First-principles data

Crystal	System	Method	Remark	ΔE_des of the etch product [eV]
chlorinated monoclinic HfO2(-111), with 9.2 Cl per nm²	reaction Hf(N2H4)2* + 4 Cl* → Hf vacancy + HfCl4(N2H4)2(g) at a top Hf atom (originally bonded to 4 O and 3 Cl), 1.31 nm² cell	RPBE//r2SCAN+rVV10	not checked against measurements; includes the strain of a crowded layer; may include a rearrangement of the surface	-0.18
HfF4(100)	reaction Hf(acac)4* → Hf vacancy + Hf(acac)4(g) at a top Hf atom (originally bonded to 6 F), 1.52 nm² cell	HSE06-D3(BJ)//r2SCAN+rVV10	not checked against measurements; a state may be metastable; crowded by its periodic images	3.12